Simulation summary

Calculations on Pb2InVO6 (Pmm2) with DFT-LDA yield a formation energy of -1.87 eV per atom.
Calculations on monoclinic ordered Zr0.25Ti0.75GeSi (#5) with DFT (PBE) (remark: doubtful: it includes the strain energy of another functional's geometry) yield a formation energy of -0.47 eV per atom.
With MS2, we obtain for monoclinic ordered Cd0.75Zn0.25Se (#6) (remark: doubtful: it includes the strain energy of another functional's geometry) a formation energy of -0.59 eV per atom.
In the lab, GaAs (zincblende, F-43m) shows a formation enthalpy of -0.384 eV/atom (298.15 K). Calculations on GaAs (P63/mmc) with MACE-MPA-0 (machine-learned potential) yield a formation energy of -0.03 eV per atom.
Calculations on cubic ZrSnPb2O6 (#225) with DFT (PBE) yield a formation energy of -1.87 eV per atom.
Calculations on hexagonal Ga4TiSr (#191) with DFT (PBEsol) yield a formation energy of -0.33 eV per atom.
With MACE-MPA-0 (machine-learned potential), we obtain for LiLa2ZnIn2 (P-6m2) a formation energy of -0.41 eV per atom.
Calculations on hexagonal Al3Ti2C4 (#194) with DFT (PBE) yield a formation energy of -0.44 eV per atom.
Calculations on SiIn (I-4m2) with MS2 (remark: doubtful: it includes the strain energy of another functional's geometry) yield a formation energy of 0.50 eV per atom.
With r2SCAN meta-GGA, we obtain for L12 PdCu3 (Pm-3m) (started as P4/mmm (form 2)) (remark: doubtful: it includes the strain energy of another functional's geometry) a formation energy of -0.10 eV per atom.
With r2SCAN meta-GGA, we obtain for hexagonal Ga2BeP2S (#187) a formation energy of -0.10 eV per atom.
With DFT (PBEsol), we obtain for tetragonal TlH2F (#123) a formation energy of -0.32 eV per atom.
Calculations on hexagonal InSbS2 (#187) with PET-MAD-S 1.6 (machine-learned potential) yield a formation energy of -0.05 eV per atom.
With DFT (PBE), we obtain for tetragonal MgCoPb2O4 (#123) (remark: doubtful: it includes the strain energy of another functional's geometry) a formation energy of -0.98 eV per atom.
Calculations on trigonal GaIn2P3 (#156) with DFT (PBEsol) yield a formation energy of -0.24 eV per atom.
With MACE-MPA-0 (machine-learned potential), we obtain for trigonal ordered Mg0.25Cd0.5Zn0.25S (#156) (P3m1 ordering, 10% unlike pairs) a formation energy of -0.86 eV per atom.